DFT results

PBEsol gives Pt3Zn in P-6m2, hexagonal a resistivity times mean free path, ρλ (in the basal plane) of 5.578 10⁻¹⁶ Ω m² and a resistivity times mean free path, ρλ (along c) of 10.30 10⁻¹⁶ Ω m².
PBEsol predicts that AlBP2 in Pmn2_1, orthorhombic has an energy of formation of -0.3 eV/atom.
r²SCAN predicts that Al3GaSi2O10 in Pnn2, orthorhombic has a calculated band gap of 5.2 eV.
GFN1-xTB (tight binding) predicts that rock salt GaN in Fm-3m, cubic (under uniaxial strain of +2% in the [001] direction, other dimensions fixed) has an energy relative to the unstrained cell of 2.632 meV/atom and a uniaxial stress, positive in tension of 3.344 GPa.
r2SCAN+D3(BJ) gives AgBS2 in C2/c (-1% biaxial strain in the (001) plane) (remark: doubtful: it relaxed to a cell whose proportions differ from the given one's by over 8%) a lowest optical phonon at the zone centre (negative if imaginary) of 12.72 cm⁻¹.
HSE06 predicts that Ba2RuRhSn2 in P-4m2, tetragonal has a calculated band gap of 0.0 eV.
rMS-RPBEl gives CuSiO3 in Pmma (-3% uniaxial strain along [010]) (remark: not the ground state) a largest spin moment on one atom of 0.690 μB.
OFR2 gives Zr5Ta in P-62m, hexagonal a density of states within about 0.2 eV of the Fermi level of 1.290 states/eV per atom.
r²SCAN predicts that LaAuGa2 in R-3m, rhombohedral (under biaxial strain of +1.5% in the (0001) plane) has a density of states within about 0.2 eV of the Fermi level of 0.415 states/eV per atom, a mean Fermi velocity of 6.148 10⁵ m/s, an energy relative to the unstrained cell of 5.084 meV/atom and a mean in-plane stress, positive in tension of 2.475 GPa.
PET-OMat-S (machine-learned potential) gives ScGe2TaO8 in I-4m2, tetragonal a shear modulus (Hill average) of 83.04 GPa, a Young's modulus (Hill average) of 218.4 GPa, an elastic constant C11 of 335.2 GPa, an elastic constant C12 of 83.08 GPa, an elastic constant C13 of 133.2 GPa and an elastic constant C33 of 430.1 GPa.
r2SCAN+D3(BJ)-ATM predicts that ZnC4H4Se4 in C2, monoclinic (remark: doubtful) has a hole mass (harmonic mean over directions) of 2.277 m_e.
HSE06 predicts that MgSeO4 in Pmn2_1, orthorhombic has a calculated smallest direct gap of 5.559 eV and a hole mass (harmonic mean over directions) of 2.272 m_e.